Calculated properties

HLE17 predicts that sodium carbide(010) surface (space group Immm) (13.5 Å thick film) has an E_vac − E_CBM of 2.07 eV.

hybrid DFT (HSE06) gives the neutral point defect V(P) in ScPt5P (space group P4/mmm) (pure-element reservoirs, 28-atom supercell) (remark: doubtful: it includes the strain energy of another functional's geometry) a formation enthalpy of 3.56 eV.

DFT (r2SCAN) gives Sr5Ta4O15 (space group P-3m1) an average volume per atom of 13.4 A^3/atom.

MACE-MPA-0 (machine-learned potential) gives Ti3MoC4 (space group R-3m) an E_form of -0.67 eV atom⁻¹.

r2SCAN+SOC predicts that Pt2Ag3 (space group P42/m) has a density of electronic states g(E) within roughly 0.2 eV on either side of the Fermi level of 0.499 states/eV per atom.

vdW-DF-cx gives Ba2ScTiO6 (space group Fm-3m) (remark: doubtful) an E_form of -3.37 eV atom⁻¹.

r2SCAN+SOC predicts that the point defect Cu(Hg) in MgHgZnTe3 (space group Cm) (1/6 substitution) (remark: doubtful: it includes the strain energy of another functional's geometry) has a ΔE_sub of 0.75 eV.

DFT (r2SCAN) predicts that the point defect Al(Nb) in NbAu2 (space group P6/mmm) (1/9 substitution) (remark: doubtful) has a ΔE_sub of 0.73 eV.